Within r²SCAN shifted to the HSE06 gap, RbCaCoH6 [F-43m, no. 216] is found to have a long-wavelength refractive index of 1.81, an optical permittivity ε_opt of 3.27, an index of refraction at 589 nm of 1.84, an Abbe no. of 33, a threshold energy for direct absorption of 1 per micrometer of 4.49 eV and a computed offset of the absorption onset above the band gap of 0.21 eV.
Sc3InC2 [P63/mmc, no. 194] was studied in r2SCAN meta-GGA, where its resistivity × MFP, worst axis equals 267 ×10⁻¹⁶ Ω m².
ScUTe3 [Cmcm, no. 63] was studied in r²SCAN+rVV10, where its DOS(EF) equals 0.14 per eV per atom.
Within r2SCAN meta-GGA, ScMn3Ni8 [P3m1, no. 156] is found to have a closest Ni–Ni contact distance of 2.32 angstrom, a nearest-neighbour Mn–Ni distance of 2.67 angstrom and a nearest-neighbour Sc–Ni distance of 2.76 angstrom.
CsPaP2 [R-3m, no. 166] was studied in r2SCAN meta-GGA, where its r2SCAN band gap without spin-orbit coupling equals 1.46 eV.
Within r²SCAN+U+rVV10 shifted to the HSE06 gap, Ni(PF6)2 [P-1, no. 2] is found to have a long-wavelength refractive index of 1.44, an optical permittivity ε_opt of 2.08, an index of refraction at 589 nm of 1.45, a double refraction at long wavelengths of 0.002, a 589 nm birefringence of 0.002 and an Abbe no. of 110.
Sc2ZrPd5 [Pbam] was studied in r2SCAN meta-GGA, where its Sc 3d partial density of states at the Fermi level per eV per Sc atom equals 0.59, its Zr 4d partial density of states at the Fermi level per eV per Zr atom equals 1.02 and its Pd 4d partial density of states at the Fermi level per eV per Pd atom equals 0.16.
CdCoPuO6 [P-31c] was studied in r²SCAN+U, where its Cd 4d orbital occupancy per atom equals 9.9, its Cd 4d-band center vs. VBM (occupied states) equals -6.64 eV, its Co 3d orbital occupancy per atom equals 7.1, its Co 3d-band center vs. VBM (occupied states) equals -2.48 eV, its Pu 6d orbital occupancy per atom equals 1.6 and its Pu 6d-band center vs. VBM (occupied states) equals -4.23 eV.
Tl3ZnCl5 [I4/mcm] was studied in r²SCAN+rVV10 shifted to the HSE06 gap, where its long-wavelength refractive index equals 2.05, its optical permittivity ε_opt equals 4.21, its index of refraction at 589 nm equals 2.12, its double refraction at long wavelengths equals 0.038, its 589 nm birefringence equals 0.046 and its Abbe no. equals 21.
Within r²SCAN+rVV10, C12H15N3O [P-1, no. 2] is found to have a Pugh ratio (K/G) of 2.11, a longitudinal elastic wave velocity (vl) of 3.82 km s⁻¹, a shear sound velocity of 2.06 km s⁻¹, a Debye velocity of 2.30 km s⁻¹, a characteristic Debye temperature Θ of 334 K and a minimum lattice contribution to the thermal conductivity of 1.1 W/m-K.
Within r2SCAN meta-GGA, YMgAu4Al2 [R-3m, no. 166] is found to have a Bader partial charge averaged over Y sites of 1.82 e, a Bader partial charge averaged over Mg sites of 1.64 e, a Bader partial charge averaged over Au sites of -1.65 e and a Bader partial charge averaged over Al sites of 1.57 e.
La8AsSe3S4 [R-3m, no. 166] was studied in r²SCAN+rVV10, where its 400–700 nm absorption cross section per volume of a sphere in water in the small-particle limit equals 26 μm²/μm³ and its 700–1350 nm absorption cross section per volume of a sphere in water in the small-particle limit equals 22 μm²/μm³.